Calculated properties

When Mg(OH)2·H2O (C2) (species: H2O, start: crystal) is calculated with r2SCAN+D3 (remark: the crystal is unstable), the H<sub>2</sub>O removal energy averaged over the entire H<sub>2</sub>O content is 0.70 eV per molecule. When MgSO<sub>3</sub>·5H<sub>2</sub>O (P1) (species: H2O, start: crystal) is calculated with r2SCAN+rVV10 (remark: the crystal is unstable), the H<sub>2</sub>O removal energy averaged over the entire H<sub>2</sub>O content is 0.61 eV per molecule.